With rev-vdW-DF2, we obtain for the (101) surface of VRh (space group P4/mmm) (4.3 Å film) (remark: doubtful: the cells may differ in a second way, such as a distortion that only some of them made, so their differences needn't come from the stated change) a density of states within about 0.2 eV of the Fermi energy of 1.774 states/eV per atom.
With DFT (LDA), we obtain for AlZn2CaSi(100) (space group Imm2) (12.0 Å film) a density of states within about 0.2 eV of the Fermi energy of 0.366 states/eV per atom.
Calculations on the (11-20) surface of Al2PAs (space group P-6m2) (7.3 Å film) with DFT-PBEsol yield a density of states within about 0.2 eV of the Fermi energy of 0.247 states/eV per atom.
With DFT-PBEsol, we obtain for Ni2PdCo2(110) (space group I4/mmm) (5.4 Å film) a density of states within about 0.2 eV of the Fermi energy of 1.506 states/eV per atom, a spin polarization ratio near the Fermi energy of -75.50 % and a maximum site-projected spin moment of 2.002 μ_B.
With DFT (LDA), we obtain for Cu3Ni(001) (space group Pmmn) (17.2 Å film) a density of states within about 0.2 eV of the Fermi energy of 0.448 states/eV per atom.
Calculations on U2PN2(10-11) (space group P-3m1) (8.7 Å film) with optPBE-vdW (remark: doubtful: the average over energy may be far from the value at the Fermi level itself, and can even change the other way) yield a density of states within about 0.2 eV of the Fermi energy of 1.543 states/eV per atom.
With DFT (r2SCAN), we obtain for Ag2MgTeSe4(110) (space group Imma) (8.3 Å film) a density of states within about 0.2 eV of the Fermi energy of 0.262 states/eV per atom.
Calculations on a (101) thin film of Al4Cr (about 12 Å thick ({215} on the underlying tetragonal axes), with Au for the outermost Al) with DFT (r2SCAN) yield a density of states within about 0.2 eV of the Fermi energy of 0.439 states/eV per atom, a spin polarization ratio near the Fermi energy of -18.09 % and a maximum site-projected spin moment of 3.613 μ_B.
With DFT-PBEsol, we obtain for a (001) thin film of Al2CoHf (about 13 Å thick (on the ordered crystal's own axes)) a density of states within about 0.2 eV of the Fermi energy of 0.453 states/eV per atom.
With DFT (r2SCAN), we obtain for Ni6SbTe2(100) (space group I4mm) (7.5 Å film) a density of states within about 0.2 eV of the Fermi energy of 0.849 states/eV per atom.
Calculations on ZnCo2Hf2(100) (space group Immm) (8.0 Å film) with mBEEF yield a density of states within about 0.2 eV of the Fermi energy of 0.698 states/eV per atom.
Calculations on InPd2Ti (space group P63/mmc) with DFT (LDA) yield a density of states within about 0.2 eV of the Fermi energy of 0.420 states/eV per atom.
With hybrid DFT (HSE06), we obtain for TiCo (space group Cmcm) a density of states within about 0.2 eV of the Fermi energy of 0.212 states/eV per atom.
With DFT (LDA), we obtain for In8Ag(100) (space group I4/mmm) (9.8 Å film) a density of states within about 0.2 eV of the Fermi energy of 0.382 states/eV per atom.
Calculations on Au4Si (space group C2221) with DFT (LDA) yield a density of states within about 0.2 eV of the Fermi energy of 0.107 states/eV per atom.
Calculations on the (110) surface of MgRuRhSi (space group F-43m) (12.6 Å film) with r2SCAN+SOC (remark: doubtful) yield a density of states within about 0.2 eV of the Fermi energy of 0.479 states/eV per atom.
Calculations on the (11-20) surface of Sc4GaAlN2 (space group P-6m2) (4.8 Å film) with DFT (r2SCAN) yield a density of states within about 0.2 eV of the Fermi energy of 0.638 states/eV per atom.
Calculations on IrScY(001) (space group Pnma) (4.3 Å film) with DFT (r2SCAN) yield a density of states within about 0.2 eV of the Fermi energy of 0.697 states/eV per atom.
Calculations on a (111) thin film of Zn2Pd6B (about 9 Å thick (on the ordered crystal's own axes), with Pt for the outermost Pd) with rVV10 (remark: doubtful) yield a density of states within about 0.2 eV of the Fermi energy of 0.557 states/eV per atom.
Calculations on GaCo6Fe5(001) (space group Immm) (6.0 Å film) with DFT-PBEsol yield a density of states within about 0.2 eV of the Fermi energy of 0.880 states/eV per atom, a spin polarization ratio near the Fermi energy of -48.57 % and a maximum site-projected spin moment of 2.881 μ_B.
With SCAN+rVV10, we obtain for NiCaGe (space group P4/nmm) a density of states within about 0.2 eV of the Fermi energy of 0.687 states/eV per atom.
Calculations on Ta4WC5 (space group C2/m) with vdW-DF3-opt2 yield a density of states within about 0.2 eV of the Fermi energy of 0.332 states/eV per atom.
With LDA (VWN), we obtain for SnIn3(111) (space group Pm-3m) (8.1 Å film) (remark: doubtful) a density of states within about 0.2 eV of the Fermi energy of 0.423 states/eV per atom.
With DFT (LDA), we obtain for CuNi2Ru(110) (space group P4/mmm) (5.4 Å film) a density of states within about 0.2 eV of the Fermi energy of 1.291 states/eV per atom.